{"formula": "Zr2CoPtCu2Al2", "sg": "P-4m2", "xc": "PBEsol", "frequency of the lowest Γ-point optical mode (negative values denote imaginary frequencies) [cm⁻¹]": 47.54}
{"formula": "Ir4AgCu", "sg": "Amm2", "xc": "HSE06", "mean atomic volume [A^3/atom]": 14.2}
{"formula": "MnSiAl2", "sg": "I4/mmm", "xc": "r2SCAN", "magnetic moment [Bohr magnetons per atom]": 0.67}
{"formula": "VCoSi", "sg": "F-43m", "xc": "SevenNet-l3i5 (machine-learned potential)", "formation energy [eV per atom]": -0.43}
{"formula": "CsRbCaH4", "sg": "Cmcm", "xc": "PBEsol", "Voigt–Reuss–Hill shear modulus [GPa]": 12.30, "VRH Young's modulus [GPa]": 30.11, "ν_VRH": 0.224, "v_L (polycrystal) [km s⁻¹]": 3.453, "aggregate shear-wave velocity V_S [km s⁻¹]": 2.059}
{"formula": "FeNiP", "sg": "P-62m", "case": "at the lattice parameters of FeNiAs", "xc": "PBEsol", "electronic density of states near the Fermi level (within about 0.2 eV) [states/eV per atom]": 0.826, "degree of spin polarisation around E_F [%]": -54.47, "max. atomic spin moment m_s [μ_B]": 1.610, "magnetocrystalline anisotropy energy (positive for an easy axis) [meV/atom]": -0.013, "MAE density (easy axis if positive) [MJ/m³]": -0.176, "orbital moment m_orb of the most strongly magnetic element [μ_B]": 0.048}
{"formula": "La4SbP2Se", "sg": "P2/m", "xc": "WC", "electronic density of states near the Fermi level (within about 0.2 eV) [states/eV per atom]": 0.327}
{"formula": "TiAg2Al", "sg": "P4/mmm", "xc": "HISS", "elastic stiffness constant C13 [GPa]": 93.97, "elastic stiffness constant C33 [GPa]": 99.00, "elastic stiffness constant C44 [GPa]": 71.51, "max. atomic spin moment m_s [μ_B]": 1.223, "ν_VRH": 0.346, "v_L (polycrystal) [km s⁻¹]": 4.464}